Simulation summary

formula; case; theory; remark; Be 1s binding energy shift with respect to the pristine bulk [eV]
bromellite (beryllium monoxide); nearest-neighbor F_O–V_O pair, charge +1, atom: Be with 2 O at 1.60 Å and 1 F at 2.09 Å, 1.4 Å from the defect; HSE06 ΔSCF on r²SCAN geometries; such values missed their lab check, which had only other elements; 0.67